According to PBEsol, Cu3 Ni1 in C2/m has a distance from copper to the closest atom in its first coordination shell of 2.483 Å and a maximum first-shell Cu–neighbour separation r_max of 2.515 Å.
At the LDA level, layered LiTiS2 in P-3m1 shows a DOS near E_F (about ±0.2 eV) of 0.468 states/eV per atom and a mean carrier speed at the Fermi energy of 4.045 10⁵ m/s.
At the PBEsol level, ordered Ge0.5Si0.5C in P63mc shows a calculated density of 4.624 g cm⁻³, a ⟨d_NN⟩ of 1.908 Å, an a-axis length of 3.162 Å, a c of 10.35 Å and a ⟨d⟩ from the Ge site to its 4 NNs of 1.966 Å.
According to PBEsol, Li2ScTaS4 in P2/m (on the lattice of Li2ScTaSe4) has a DOS near E_F (about ±0.2 eV) of 0.454 states/eV per atom.